Cs$_2$RuO$_4$ (space group No. 62) was studied in r²SCAN, where its maximum atomic magnetic moment μ$_{max}$ equals 0.79 μB, its μ_0M_s equals 0.00 T and its magnetic energy difference ΔE = E$_{other}$ − E$_{FM}$ (lowest-energy other order) equals -3 meV per magnetic atom.
Mg2CdSeS2 (space group Cmc21) was studied in Boltzmann equation in r2SCAN, where its fraction of the phonon thermal conductivity carried by interband tunneling at 300 K (r2SCAN BTE) equals 1.94 %, its highest-to-lowest directional ratio of lattice thermal conductivity κ$_l$ at 300 K obtained by solving the BTE with r2SCAN force constants equals 1.37, its lowest directional κ$_L$ at 300 K (r2SCAN) equals 5.91 W/m·K, its average relative linewidth ⟨Γ/ω⟩ at 300 K from the r2SCAN phonon Boltzmann equation equals 1.14 % and its κ$_l$,avg (300 K, phonon BTE, r2SCAN) equals 6.87 W/m·K.
LiHgI$_3$ (space group No. 36) was studied in HSE06, where its calculated band gap equals 2.71 eV.
Within HSE06, Mg$_2$GaSbN$_4$ (space group No. 31) is found to have a largest principal value of the lattice thermal conductivity tensor at 300 K (HSE06, phonon BTE) of 77.44 W/m·K.